DFT results

PdAu4 (I4/m) / PET-OMAD-S (machine-learned potential) / shear modulus (Hill average) 31.17 GPa / Young's modulus (Hill average) 88.19 GPa / elastic constant C11 206.5 GPa / elastic constant C12 151.0 GPa / elastic constant C13 158.3 GPa / elastic constant C33 197.9 GPa
MnRu$_{5}$ (P2/m, no. 10) / PET-OMat-S (machine-learned potential) / shear modulus (Hill average) 140.8 GPa / Young's modulus (Hill average) 343.5 GPa / highest zone-centre vibration of the computed cell 231.6 cm⁻¹ / Poisson's ratio (Hill average) 0.220 / longitudinal speed of sound in a polycrystal 5.851 km/s / transverse speed of sound in a polycrystal 3.507 km/s
Ag$_{2}$AsS$_{3}$ (Imm2, no. 44) / PET-OMAD-S (machine-learned potential) / shear modulus (Hill average) 17.15 GPa / Young's modulus (Hill average) 46.77 GPa / Poisson's ratio (Hill average) 0.364 / longitudinal speed of sound in a polycrystal 4.023 km/s / transverse speed of sound in a polycrystal 1.861 km/s / elastic Debye temperature 224.0 K
Ta$_{2}$Nb$_{2}$Ru$_{5}$Co (Cm, no. 8) / PET-OMat-S (machine-learned potential) / shear modulus (Hill average) 95.20 GPa / Young's modulus (Hill average) 252.5 GPa / highest zone-centre vibration of the computed cell 240.5 cm⁻¹ / energy of mixing from Nb4Ru5Co and Ta4Ru5Co in the C2/m structure 0.110 meV/atom / Poisson's ratio (Hill average) 0.326 / longitudinal speed of sound in a polycrystal 5.531 km/s
Ba2Ru3O10 (C2/m) / SevenNet-0 (machine-learned potential) / shear modulus (Hill average) 23.99 GPa / Young's modulus (Hill average) 63.21 GPa / Poisson's ratio (Hill average) 0.317 / longitudinal speed of sound in a polycrystal 4.052 km/s / transverse speed of sound in a polycrystal 2.096 km/s / elastic Debye temperature 283.6 K
Y$_{5}$Cu$_{4}$Al (P4/mmm, no. 123) / PET-OMat-S (machine-learned potential) / shear modulus (Hill average) 32.04 GPa / Young's modulus (Hill average) 82.93 GPa / elastic constant C11 101.4 GPa / elastic constant C12 48.38 GPa / elastic constant C13 53.01 GPa / elastic constant C33 93.12 GPa
BeHg$_{3}$Te$_{4}$ (I-42m, no. 121) / PBEsol / shear modulus (Hill average) 18.18 GPa / Young's modulus (Hill average) 48.16 GPa / elastic constant C11 61.16 GPa / elastic constant C12 38.34 GPa / elastic constant C13 38.36 GPa / elastic constant C33 60.10 GPa
Co$_{4}$Ni$_{3}$Pd (P-6m2, no. 187) / PET-OMat-S (machine-learned potential) / shear modulus (Hill average) 82.21 GPa / Young's modulus (Hill average) 214.5 GPa / elastic constant C11 307.3 GPa / elastic constant C12 139.3 GPa / elastic constant C13 105.8 GPa / elastic constant C33 332.5 GPa
Ni$_{3}$PtPd$_{8}$Tl$_{4}$ (I4/mmm, no. 139) / MACE-MPA-0 (machine-learned potential) / shear modulus (Hill average) 39.64 GPa / Young's modulus (Hill average) 107.1 GPa / highest zone-centre vibration of the computed cell 167.7 cm⁻¹ / energy of mixing from PtPd2Tl and NiPd2Tl in the P4/mmm structure 2.875 meV/atom / Poisson's ratio (Hill average) 0.350 / longitudinal speed of sound in a polycrystal 3.659 km/s
BaMg$_{2}$Ag$_{2}$Ga$_{2}$ (R-3m, no. 166) / PET-OMat-S (machine-learned potential) / shear modulus (Hill average) 18.91 GPa / Young's modulus (Hill average) 49.49 GPa / elastic constant C11 89.21 GPa / elastic constant C12 43.71 GPa / elastic constant C13 19.67 GPa / elastic constant C33 59.36 GPa
LaIrAuGa$_{2}$ (P4/nmm, no. 129) / MACE-MPA-0 (machine-learned potential) / shear modulus (Hill average) 14.93 GPa / Young's modulus (Hill average) 42.50 GPa / elastic constant C11 127.0 GPa / elastic constant C12 52.59 GPa / elastic constant C13 96.61 GPa / elastic constant C33 125.6 GPa
NaAu$_{3}$TiTe$_{4}$ (P-43m, no. 215) / PET-OMAD-S (machine-learned potential) / shear modulus (Hill average) 5.57 GPa / Young's modulus (Hill average) 15.90 GPa / elastic constant C11 48.62 GPa / elastic constant C12 29.60 GPa / elastic constant C44 3.84 GPa / Poisson's ratio (Hill average) 0.426
RbLuPo$_{2}$ (R-3m, no. 166) / r2SCAN / shear modulus (Hill average) 17.06 GPa / Young's modulus (Hill average) 42.37 GPa / elastic constant C11 52.88 GPa / elastic constant C12 14.39 GPa / elastic constant C13 16.34 GPa / elastic constant C33 46.70 GPa
Co$_{3}$Cu (P4/mmm, no. 123) / MEAM (force field) / shear modulus (Hill average) 78.52 GPa / Young's modulus (Hill average) 206.5 GPa / elastic constant C11 304.8 GPa / elastic constant C12 104.9 GPa / elastic constant C13 147.2 GPa / elastic constant C33 264.9 GPa
Pd5Au4Ag2 (P-1) / EAM (force field) / shear modulus (Hill average) 37.17 GPa / Young's modulus (Hill average) 103.7 GPa / Poisson's ratio (Hill average) 0.395 / longitudinal speed of sound in a polycrystal 3.830 km/s / transverse speed of sound in a polycrystal 1.594 km/s / elastic Debye temperature 213.8 K
Mn2Fe2Co (Fmmm) / MEAM (force field) / shear modulus (Hill average) 54.44 GPa / Young's modulus (Hill average) 147.3 GPa / Poisson's ratio (Hill average) 0.352 / longitudinal speed of sound in a polycrystal 5.483 km/s / transverse speed of sound in a polycrystal 2.617 km/s / elastic Debye temperature 385.8 K
ordered Mg$_{0.25}$Hg$_{0.75}$S$_{0.75}$Se$_{0.25}$ (R3m, no. 160) / PBEsol / shear modulus (Hill average) 15.39 GPa / Young's modulus (Hill average) 42.33 GPa / elastic constant C11 83.13 GPa / elastic constant C12 46.80 GPa / elastic constant C13 40.34 GPa / elastic constant C33 86.48 GPa
Ni$_{4}$AgS$_{8}$ (F-43m, no. 216) / PET-OMat-S (machine-learned potential) / shear modulus (Hill average) 24.08 GPa / Young's modulus (Hill average) 64.79 GPa / elastic constant C11 90.45 GPa / elastic constant C12 59.39 GPa / elastic constant C44 32.32 GPa / Poisson's ratio (Hill average) 0.345
Nb$_{4}$AgAu$_{3}$In$_{4}$ (Imm2, no. 44) / PET-OMat-S (machine-learned potential) / shear modulus (Hill average) 40.99 GPa / Young's modulus (Hill average) 109.5 GPa / highest zone-centre vibration of the computed cell 189.2 cm⁻¹ / energy of mixing from NbAuIn and NbAgIn in the P63/mmc structure -0.660 meV/atom / Poisson's ratio (Hill average) 0.335 / longitudinal speed of sound in a polycrystal 3.878 km/s
Y2Se3S (P1) / SevenNet-0+D3(BJ) (machine-learned potential) / shear modulus (Hill average) 18.68 GPa / Young's modulus (Hill average) 50.93 GPa / energy of mixing from YS2 and YSe2 in the C2/m structure 13.95 meV/atom / Poisson's ratio (Hill average) 0.363 / longitudinal speed of sound in a polycrystal 4.201 km/s / transverse speed of sound in a polycrystal 1.949 km/s
KRbAsOF$_{5}$ (Imm2, no. 44) / SevenNet-l3i5 (machine-learned potential) / shear modulus (Hill average) 6.98 GPa / Young's modulus (Hill average) 18.07 GPa / highest zone-centre vibration of the computed cell 845.9 cm⁻¹ / energy of mixing from Rb2AsOF5 and K2AsOF5 in the I4mm structure 2.756 meV/atom / Poisson's ratio (Hill average) 0.294 / longitudinal speed of sound in a polycrystal 2.741 km/s
Sr3ZnIn (Cmcm) / PET-OMat-S (machine-learned potential) / shear modulus (Hill average) 14.01 GPa / Young's modulus (Hill average) 33.86 GPa / Poisson's ratio (Hill average) 0.208 / longitudinal speed of sound in a polycrystal 3.083 km/s / transverse speed of sound in a polycrystal 1.871 km/s / elastic Debye temperature 185.1 K
CaGa$_{2}$SiN$_{4}$ (I-42m, no. 121) / PET-OMat-S (machine-learned potential) / shear modulus (Hill average) 67.93 GPa / Young's modulus (Hill average) 175.5 GPa / elastic constant C11 273.1 GPa / elastic constant C12 98.97 GPa / elastic constant C13 123.9 GPa / elastic constant C33 129.3 GPa
Co4Cu3 (R-3m) / PET-OMat-S (machine-learned potential) / shear modulus (Hill average) 72.39 GPa / Young's modulus (Hill average) 190.1 GPa / elastic constant C11 301.2 GPa / elastic constant C12 123.0 GPa / elastic constant C13 93.35 GPa / elastic constant C33 305.0 GPa